| Crystal | System | Theory | Remark | Result |
|---|---|---|---|---|
| amorphous SiO2 with 4.1 OH per nm² | (tert-butylimido)tris(dimethylamido)tantalum adsorbed on a full inhibitor layer of (dimethylamino)trimethylsilane (bound by SiMe3(NMe2) + H* → SiC3H9* + C2H7N; 2.8 per nm²), less one molecule per cell,, 1.45 nm² cell | r2SCAN+rVV10 | not checked against measurements; one patch of a glass that a learned potential made; the slab has a lower form | E_ads of the molecule (negative = bound) -0.76 eV |
| pristine TiN(100) | reaction MoCl5 → MoCl4* + Cl* at a full inhibitor layer of phenol (bound by phenol → C6H5O* + ½ H2; 5.6 per nm²), less one molecule per cell,, lateral cell area 1.78 nm², under 10 Pa of gas | transition-state theory on optB88-vdW//r2SCAN+rVV10 | not checked against measurements; each molecule is taken to wait as the bound ion; from a constrained structure, not a true saddle; the top may be a constrained point on the way into the layer; with estimated vibrations | log10 of the back-reaction rate constant in s⁻¹ at 400 °C -9.8; log10 of the reaction probability at 400 °C -8.4 |